DFT results

Formula  Symmetry  Case  experiment  Theory  Result
MnB2  Pnma  -  MnB2 (AlB2 type, P6/mmm): saturation moment per atom = 0.0633 μB  r2SCAN  net spin moment 0.32 Bohr magnetons per atom
Ba2PbTiO6  Pm  -  -  r2SCAN  net spin moment 0.00 Bohr magnetons per atom
Ca5Mg4V6O24  I4122  -  Ca5Mg4V6O24 (garnet, Ia-3d): optical gap = 2.59 eV (powder, diffuse reflectance)  HSE06  calculated energy band gap 4.92 eV
NaSr3GaSbAsTe2  P21/c  -  -  r²SCAN+rVV10  theoretical density 4.70 g/cm³; cohesion energy 3.63 eV per atom
LiPaO3  R-3m  -  -  HSE06  calculated energy band gap 5.01 eV
Hf2Ge2SbTe  P4/nmm  -  -  r²SCAN+rVV10  theoretical density 9.98 g/cm³; energy above the lowest-energy combination of other phases 4 meV atom⁻¹; cohesion energy 5.13 eV per atom; density of states at the Fermi level 0.24 per eV per atom
InSbO4  I41md  (100) surface  -  r2SCAN  ionisation energy 7.51 eV
luzonite Cu3AsS4  -  -  -  r2SCAN  bulk elastic modulus 82 GPa
Cd3Sn  Pm-3m  -  -  r2SCAN  cell volume per atom 23.4 Å3/atom
CoW31N48  Cm  -  -  r2SCAN  net spin moment 0.00 Bohr magnetons per atom
La16Ni7CoO32  P2/m  -  -  r²SCAN+U  bulk elastic modulus 136 GPa
Ac2Si2S7  P21/c  -  -  r2SCAN  heat of formation -1.63 eV per atom